compound & case & theory & remark & gallium-71 quadrupolar coupling C_Q [MHz] \\
\hline
amorphous InGaO_x (In/Ga = 1/5) & Ga atom (bonded to 4 O at 1.84 to 1.92 Å), defect-free, quenched sample 5 & HSE06 on r2SCAN geometries & such values missed their lab check; a learned potential made the glass & 21.0 \\